Cu$_{2}$Co in P$\bar{3}$m1, double counting: fixed, kelvin: 600 by PBEsol+DMFT at 600 K with a fixed double counting => relative DMFT spectral weight of the magnetic ions at the poorer gap edge (taken as 0 for no gap or a gap set by a wide band) 0.0 %
Mn$_{4}$AsTe$_{3}$ in P$\bar{6}$m2, double counting: following, kelvin: 600 by PBEsol+DMFT at 600 K => relative DMFT spectral weight of the magnetic ions at the poorer gap edge (taken as 0 for no gap or a gap set by a wide band) 0.0 %